At the DFT-r2SCAN level, V_O–2H complex near the interface of a-Al₂O₃ on a-SiO₂ (distance from interface 1 into the amorphous Al₂O₃: 0.6 Å) (remark: one site in one model; this method missed its lab check) shows an equilibrium O-H bond length, charge state +2 of 0.967 Å, a harmonic O-H bond-stretching frequency, q = +2 of 3716 1/cm, an anharmonic O–H stretch-mode frequency at charge state +2 of 3539 1/cm, a harmonic O–D stretching frequency, charge state +2 of 2705 1/cm and an anharmonic O-D stretch wavenumber at charge state +2 of 2611 1/cm.
At the LAK on r2SCAN geometries level, a Ga atom (bonded to 4 O at 1.80 to 1.92 Å) in low-density amorphous InGaZnO₄ (4.75 g/cm³) (quenched, defect-free, sample ID 7) (remark: such values missed their lab check; a learned potential made the glass) shows a ⁷¹Ga QCC (C_Q) of 17.2 MHz.
At the PBE0-D3(BJ)/SMD//B3LYP-D4 with 12 explicit outer waters level, the reaction [Ru(H₂O)₆]³⁺ + C₇H₅N₂⁻ ⇌ [Ru(C₇H₆N₂)(OH)(H₂O)₄]²⁺ + H₂O in aqueous solution (ligand, in any protonation state: benzimidazole) (remark: the same calculation in ωB97M-V/SMD missed its lab check; the method's mean absolute error on like measurements is 2.2 log units) shows a log10 of the stability constant at 25 °C of 21.4.
At the r2SCAN+rVV10 level, anatase-phase TiO₂ in which 1 Er and 1 Ta replace Ti atoms in a cell of 8 formula units (most stable of the configurations tested, unstressed, P1 space group) (remark: not checked against measurements) shows a maximum O displacement from the ideal position of 0.48 Å.
According to RPBE//rev-vdW-DF2, *CH₃N(CH₃)CH₂CHN(CH₂)CH₂ → *CH₂CHN(CH₂)CH₂ + *N(CH₃)₂ on the Si-terminated (111) facet of NiSi₂ has a reaction barrier measured from the adsorbed reactant of 1.16 eV.
At the PBE0-D3(BJ)//ωB97X-D3(BJ) level, the process e⁻ + IrO(OH)₂ → IrO(OH) + OH⁻ (dissociative attachment, gas phase) (remark: not checked against measurements) shows an E_th (thermochemical, 0 K) of 1.51 eV.
At the DFT-PBEsol level, interstitial phosphorus (Pᵢ) in hafnium zirconate (HfZrO₄) (space group Pc) (ordered phase of the alloy, lowest-energy point on the hopping path) (remark: a rival form or path lies close; not checked against measurements) shows a min eig(P_ij), elastic dipole tensor, q = -1, E_F − E_VBM = 0 (positive for expansion) of 9.1 eV, an intermediate principal value of the elastic dipole tensor (positive = expansive) for charge state -1, Fermi level at the VBM of 25.1 eV and a largest principal elastic dipole component, q = -1, Fermi level referenced to and set at the VBM (positive sign for lattice dilation) of 32.3 eV.
At the harmonic transition-state theory on r2SCAN+rVV10//rev-vdW-DF2 level, the dissociation step cyclo[CH₂CH₂CHCHCH]_ads → CpH_ads + H_ads on the CoSi₂(111) slab terminated by Si (remark: the same calculation in rev-vdW-DF2 missed its lab check on barriers) shows a log10 of the forward rate coefficient in s⁻¹ at 200 °C of 6.5, a log10 of the forward rate coefficient in s⁻¹ at 300 °C of 7.8, a log10 of the forward rate coefficient in s⁻¹ at 400 °C of 8.8 and a log10 of the reverse rate constant in s⁻¹ at 300 °C, per site at unit coverages of 7.9.